Task: estimate the r2SCAN+rVV10 result for O3 adsorbed on the fluorinated wurtzite ZnO(10-10) surface with a surface F density of 11.9 nm⁻² (coverage 0.75 per nm², intact) (remark: the surface is metastable, as it has a lower form).
Answer: shortest bond length between an O atom of the adsorbate and an Zn atom of the surface 2.41 Å and maximum change in O–O bond length upon adsorption 0.023 Å